Formula & Symmetry & System & experimental value & Theory & Remark & Result \\
\hline
lead titanium manganese oxide Pb$_{2}$TiMnO$_{6}$ & Fm$\bar{3}$m, #225 & - & - & HSE06 & not the ground state & calculated band-gap energy 1.93 eV \\
orthorhombic CrB & - & [010] axis strained by +2%, remaining dimensions unchanged & unstrained CrB (orthorhombic, Bf type, Cmcm): band gap 0 eV (metallic, no gap) & r²SCAN+rVV10 & - & calculated band-gap energy 0.00 eV \\
In5AsSb4 & R3m & - & - & PET-OMat-S (machine-learned potential) & - & volume per atom 35.1 Å3/atom \\
PtReS3Se & P3m1 & - & - & PBE+D3(BJ) & - & electronic density of states near the Fermi level (within about 0.2 eV) 0.882 states/eV per atom; spin polarization around the Fermi energy 3.89 %; maximum local spin moment 0.158 μ_B \\
Zr$_{3}$Si$_{5}$C$_{8}$ & P3m1, #156 & uniaxial strain ε = -1% along [0001] & - & PBE & - & volume per atom 12.6 Å3/atom \\
mercury tin sulfide HgSnS$_{2}$ & P$\bar{6}$m2, #187 & - & - & r²SCAN+rVV10 & doubtful: it includes the strain energy of another functional's geometry & formation energy per atom -0.15 eV per atom \\
barium strontium zirconium oxide Ba$_{2}$SrZr$_{3}$O$_{9}$ & P4/mmm, #123 & - & - & vdW-DF-cx & doubtful & directional harmonic mean hole mass ⟨1/m$_{h}$*⟩⁻¹ 1.259 m0 \\
Nb2CN & Pmmm & +2.25% uniaxial strain along [010], other dimensions held & - & PBE & - & electronic density of states near the Fermi level (within about 0.4 eV) 0.438 states/eV per atom; strain energy E$_{s}$ 8.404 meV atom⁻¹; σ$_{uniaxial}$ (tensile > 0) 10.75 GPa \\